First-principles data

DFT-PBEsol run on hydroxylated (101) face of α-cristobalite SiO2 with 4.9 OH nm⁻² present as single silanols, band of the O-H stretch of hydrogen-bonded OH bonded to Si (one mode per cell) at the reacting site before the step O-MoCl4* + BEt3 → O-MoEtCl3* + BEt2Cl (earlier: MoCl5 binds at O-H and loses Cl as HCl), slab model with a cell area of 1.6 nm² (remark: such values missed their lab check in r2SCAN+rVV10) finished: ν̃_harm = 3425 cm⁻¹